Computed values

Q: What does DD-PBE0 give for the O-site Cl dopant in amorphous InGaZnO (In/Ga/Zn = 4/1/1) (remark: a learned potential made the glass; not checked against measurements; the sites that gave a value needn't be typical)?
A: The intersite standard deviation of the energy change on filling the oxygen vacancy (per ½Cl2 consumed, vacant site charge +2, filled site charge +1, εF at the CBM) is 0.59 eV.